wurtzite-structure GaN containing 12.5 at.% magnesium and 12.5 at.% germanium relative to total cations (stress-free, one quasi-random Ga36Mg6Ge6N48 cell) was studied in DFT-HSE06 (remark: not checked against measurements), where its longitudinal sound speed along c at open circuit equals 8.03 km/s.
Within r2SCAN on r2SCAN+rVV10 geometries, Re-doped 2H-MoSe<sub>2</sub> (P63/mmc) with 3.12% of Mo sites substituted (5.0×10²⁰ cm⁻³) (bulk layered crystal, periodic array of neutral dopants, at the undoped r2SCAN+rVV10 lattice) (remark: the same calculation in HSE06 missed its lab check) is found to have a change from spin-orbit coupling in the optical effective mass (undoped host with as many electrons in rigid bands) of -1 %.
a free-standing (001) film of 4 cation layers cut from polar orthorhombic (Pca21) HfO2 (polar axis c, 1×2 cell, with 1 × (O²⁻ added on the positive face and O²⁻ taken off on the negative face) per 52 Å² cell, faces named by its polarization as cut) was studied in HSE06 on r2SCAN+rVV10 geometries (remark: not checked against measurements), where its energy of the crystal that it was cut from relative to the bulk monoclinic (P21/c) phase equals 72.4 meV per cation.
Within DFT-HSE06, W substituting for Al (W<sub>Al</sub>) in α-Al<sub>2</sub>O<sub>3</sub> (neutral, 3 unpaired electrons) is found to have an on-site force constant of W (softest direction) of 34.0 eV/Å², an on-site force constant of W (intermediate direction) of 39.7 eV/Å² and an on-site force constant of W (stiffest direction) of 39.7 eV/Å².
Within optB88-vdW//rev-vdW-DF2, the decomposition of chemisorbed or physisorbed SiHF to surface-bound SiH and F on Ni/Si-terminated NiSi(111) (remark: not checked against measurements) is found to have a reaction energy (each species adsorbed separately) of -0.79 eV.
Within r2SCAN+rVV10, a free-standing (011) film of 8 cation layers cut from polar orthorhombic (Pca21) ZrO2 (polar axis c, with 1 × (O added as a peroxide) on each face per 38 Å² cell, faces named by its polarization as cut) (remark: not checked against measurements; the film left that phase as it relaxed, and what it became depends on the search) is found to have a mean cation Bader charge in cation layer 1 (counted from the polarization's positive face) of 2.62 e, a mean cation Bader charge in cation layer 2 (counted from the polarization's positive face) of 2.66 e, a mean cation Bader charge in cation layer 3 (counted from the polarization's positive face) of 2.66 e, a mean cation Bader charge in cation layer 4 (counted from the polarization's positive face) of 2.67 e, a mean cation Bader charge in cation layer 5 (counted from the polarization's positive face) of 2.67 e and a mean cation Bader charge in cation layer 6 (counted from the polarization's positive face) of 2.66 e.
Within RPBE//rev-vdW-DF2, the reaction Ti(CH3CH(CH3)O)4* + H* → Ti(CH3CH(CH3)O)3* + CH3CH(CH3)OH* on Al-terminated Al3Ti(110) (remark: this method puts whole depositions too far uphill) is found to have a reaction energy (each species adsorbed separately) of 0.06 eV.
amorphous Nb2O5 (over 5 cells of 105 atoms) was studied in PBE0-D3(BJ) on r2SCAN+rVV10 geometries (remark: a learned potential made the glass), where its calculated median gap at Γ with tail states equals 4.95 eV.
magnesium-doped zinc blende ZnO, 58.3 at.% on the cation sublattice (stress-free, one quasi-random Mg28Zn20O48 cell) was studied in DFT-PBEsol (remark: not checked against measurements), where its energy relative to the wurtzite phase equals 36.5 meV per formula unit.
Within PBE0-D3(BJ), the gas-phase reaction SiCl3N(C(CH3)(NCH3))(CH3) → CH3NC(CH3)NCH2 + SiHCl3 is found to have a magnitude of the transition state's imaginary frequency of 503 cm-1, a C-H distance in the transition state (breaking bond) of 1.704 Å, a Si-N distance in the transition state (breaking bond) of 2.957 Å and a Si-H distance in the transition state (forming bond) of 1.539 Å.
An F atom (in F5Mo; bonded to Mo; F-Mo 1.85 Å) of reacted MoF6 (split into F5Mo (on O and Ti) and F (on Ti)) on clean anatase TiO<sub>2</sub>(101) surface (coverage 0.86 per nm²) was studied in r2SCAN ΔSCF on r2SCAN+rVV10 geometries (remark: its lab check passed, but had no case like this; other products may be lower), where its core-level F 1s binding energy (from the vacuum level of the adsorbate-free surface, calibrated to one measured line) equals 690.33 eV.
Within DFT-r2SCAN, β-Ga<sub>2</sub>O<sub>3</sub> (C2/m) with 8.33% Ce occupancy of the Ga sublattice (N_Ce = 3.2×10²¹ cm⁻³) (periodic array of neutral dopants, site beside 6 O, at the undoped r2SCAN lattice, no spin-orbit coupling) (remark: not checked against measurements; dopant states pin the Fermi level, so the carrier count is an estimate) is found to have a mean energy of the lowest majority-spin Ce f level in the conduction band (above the valence band edge) of 3.91 eV, a bottom of the lowest majority-spin Ce f level in the conduction band (above the valence band edge) of 3.79 eV, a top of the lowest majority-spin Ce f level in the conduction band (above the valence band edge) of 3.92 eV, a filling of the lowest majority-spin Ce f level in the conduction band of 88 % and a share on Ce of the lowest majority-spin Ce f level in the conduction band of 97 %.
the gas-phase dissociation GeHEt⁻ → GeH + C2H5⁻ was studied in ωB97M-V//ωB97X-D3(BJ) (remark: not checked against measurements), where its dissociation energy at 0 K equals 3.52 eV.
the gas-phase dissociative ionization e⁻ + V(OiPr) → V + OiPr⁺ (rearranged) + 2 e⁻ was studied in ωB97M-V//ωB97X-D3(BJ) (remark: not checked against measurements; a ground state's spin is unsure), where its thermochemical threshold energy at 0 K equals 9.34 eV.
An In–Fe defect pair (In<sub>Si</sub>–Fe<sub>i</sub>) in diamond cubic Si [Fd-3m] (charge +1, spin 2, about Cs symmetry, nucleus: Si with 4 Si at 2.36 Å, 5.93 Å from the atom with the most spin, mean of 2 alike) was studied in PBEsol on HSE06 geometries (remark: another electronic state than HSE06's; not a gapped ground state in this method), where its net spin on the atom (in its Voronoi cell) equals 0.025 electrons.
Within r2SCAN with spin–orbit coupling + Boltzmann transport with a constant mean free path, the barium aluminum germanide Ba<sub>3</sub>Al<sub>2</sub>Ge<sub>2</sub> [Immm] (r2SCAN structure, axes a < b < c) (remark: not checked against measurements) is found to have a transverse orbital magnetoresistance Δρ/ρ (averaged over three axes, with field times mean free path at 100 T nm) of 1.0 %, a transverse orbital magnetoresistance Δρ/ρ (averaged over three axes, with field times mean free path at 1000 T nm) of 43 %, a longitudinal orbital magnetoresistance Δρ/ρ (averaged over three axes, with field times mean free path at 100 T nm) of 0.34 % and a longitudinal orbital magnetoresistance Δρ/ρ (averaged over three axes, with field times mean free path at 1000 T nm) of 5.1 %.